DFT results

Cd4SSe2Te (Pmm2) by r2SCAN meta-GGA -> CBM effective mass 0.10 m0